formula & symmetry & case & theory & remark & result \\
\hline
indium zinc oxide (amorphous, 1 In per 3 Zn) & - & O atom (bonded to 4 Zn; 3.13 Å from the defect) at interstitial H (charge -1; as H on metal; nearest metals Zn at 1.7 Å, Zn at 1.8 Å, In at 2.7 Å, Zn at 2.7 Å and Zn at 2.9 Å) & HSE06 on r2SCAN geometries & such values missed their lab check; a learned potential made the glass; usually not the lowest form at this charge & electric quadrupole coupling constant C_Q of the O-17 nucleus 2.39 MHz \\
bare Pt(111) & - & O atom (bonded to 3 Pt of the surface) of the adsorbed product of the step RuO4 → RuO3* + O*, coverage 0.94 per nm² & RPBE ΔSCF on r2SCAN+rVV10 geometries & its lab check passed, but had no case like this; the program warned about the relaxation's electronic state; the product may have lower forms & O 1s core-level binding energy relative to EF (calibrated against one experimental peak) 530.05 eV \\
Mo(CO)6 on α-cristobalite SiO2(101) with 2.4 trimethylsiloxy and 2.4 OH groups per nm² & - & molecular adsorption, coverage 0.61 nm⁻² & RPA@PBEsol//r2SCAN+rVV10 & not checked against measurements; one of several forms of this termination & adsorption energy (negative if bound) -0.42 eV \\
SiH2Cl2 on OH-terminated hexagonal La2O3(0001) with 10.0 OH per square nanometre & - & molecular adsorption, coverage 0.83 nm⁻² & r2SCAN+rVV10 & partly dissociated, with a bond stretched by over 18%; one of several forms of this termination; the surface is metastable, as it has a lower form; at best metastable, as a reacted form is lower in r2SCAN+rVV10; a bond of the surface opens & total Bader charge summed over the adsorbate atoms, net of nuclear charge -0.01 e; adsorption-induced vacuum level shift 1.25 eV \\
gas-phase ligand exchange between SiBr4 and SiH3N(CH3)2 to form SiBr3N(CH3)2 and SiH3Br & - & - & ωB97M-V//ωB97X-D3(BJ) & - & κ_Eck at 100 °C for the highest-lying TS 1; κ_Eck at 200 °C for the highest-lying TS 1; κ_Eck at 300 °C for the highest-lying TS 1; κ_Eck at 400 °C for the highest-lying TS 1 \\
bond scission of adsorbed CCOH that gives CCO* and H* on ruthenium (0001) & - & - & harmonic transition-state theory on rev-vdW-DF2 & this method missed its lab check on barriers & log10 of the forward rate coefficient in s⁻¹ at 200 °C 4.0; log10 of the forward rate coefficient in s⁻¹ at 300 °C 5.7; log10 of the forward rate coefficient in s⁻¹ at 400 °C 6.9; log10 kb (s⁻¹ per site, unit coverages) at 300 °C -1.5 \\
gas-phase dissociative electron attachment e⁻ + Ta(O)Me3 → Ta(O)Me2 + CH3⁻ & - & - & ωB97M-V//ωB97X-D3(BJ) & not checked against measurements & thermodynamic threshold energy at 0 K 3.47 eV \\
amorphous oxide with a metal composition of In:Ga:Zn = 1:1:2 & - & Zn atom (with a share of the trapped electrons; neighbours O at 1.97, 2.01 and 2.11 Å; nearest metal Ga at 2.57 Å; 3.63 Å from the defect) at interstitial H (charge -1; as a hydroxyl; nearest metals Zn at 2.4 Å, Zn at 2.5 Å, In at 2.7 Å, Zn at 2.8 Å and Zn at 3.3 Å) & DFT (r2SCAN) & a learned potential made the glass; metals trap two of the electrons, and in HSE06 such forms are almost never as stable as charge +1; includes a lasting rearrangement of the glass & gain ΔNs in sphere-integrated s-state occupation, referenced to the same atom in the defect-free system 0.05 \\
an N dangling bond (backed by three Ga) near the interface of HfO2 on GaN(0001) & - & 1.2 Å into the GaN from interface 2, the N face, (000-1), of GaN against HfO2, Fermi level at the VBM of GaN, against H2 molecules & hybrid DFT (HSE06) & one site in one model; not checked against measurements & formation energy of the defect in charge state 0 relative to the same site passivated by hydrogen 2.42 eV; formation energy of the defect in charge state -1 relative to the same site passivated by hydrogen 3.13 eV \\
amorphous MgSiO3 & - & one H2 molecule, at one cell's lowest site, centred 2.45 Å from the nearest atom of the undisturbed glass, closest contact H to Mg 2.43 Å & r2SCAN+rVV10 & not checked against measurements; a learned potential made the glass & solution energy (relative to the free gas, negative if bound) -0.14 eV; ΔZPE of dissolution 0.12 eV \\
gas-phase reaction e + TaH2Cl → TaH2 + Cl⁺ + 2e & - & - & PBE0-D3(BJ)//ωB97X-D3(BJ) & not checked against measurements; a ground state's spin is unsure & thermodynamic threshold energy at 0 K 18.16 eV \\
bare W(110) & - & C atom (in CH3; bonded to 3 H, and to 3 W of the surface) of the adsorbed product of the step AlMe3 → AlMe2* + Me*, coverage 0.88 per nm² & PBEsol ΔSCF on r2SCAN+rVV10 geometries & not checked against measurements; the product may have lower forms & C 1s XPS chemical shift vs. gas-phase Al(CH3)3 (its C bonded to 3 H and Al), corrected by adding the work function of the surface without the adsorbate 0.00 eV \\
reduced-density amorphous InGaZnO4 (ρ = 5.24 g cm⁻³) & - & In atom (bonded to 5 O; 2.87 Å from the defect) at interstitial H (charge -1; as a hydroxyl; nearest metals Zn at 2.4 Å, In at 2.7 Å, Zn at 2.8 Å, In at 2.9 Å and In at 2.9 Å) & HSE06 on r2SCAN geometries & such values missed their lab check, which had only other elements; a learned potential made the glass; it may ionize in a larger cell; metals trap two of the electrons, and in HSE06 such forms are almost never as stable as charge +1 & C_Q(¹¹⁵In) -266 MHz \\
4H-SiC & P63mc & Si on C's site, 4H polytype, charge 0, C3v symmetry, local vibrational mode: the 2nd highest of 2, 2-fold degenerate, in a phonon gap & PBEsol at r2SCAN's lattice & its lab check passed, but had no case like this & harmonic wavenumber ν̃ 654 cm⁻¹ \\
Si on Zr's site in a stack of orthorhombic Hf0.5Zr0.5O2 between TiN(111) electrodes & - & 2.1 Å from the electrode's outer plane at interface 1, at a site bonded to 6 O, 6.3×10¹³ per cm² & LAK & one site in one model; the defect moves or rebonds away from this site; includes another atom's leaving its site; includes a wider rearrangement of the stack; far spins add noise; not checked against measurements & defect formation energy (DFE) at the electrode EF for Si and Zr(hcp) reservoirs 1.60 eV \\
RhSi & Pnma, no. 62 & Rh_i defect & RPBE + transition-state theory with r2SCAN vibrations & the same calculation in r2SCAN missed its lab check on diffusion in compounds & base-10 logarithm of the b-axis defect diffusivity in cm²/s at 300 °C -10.4 \\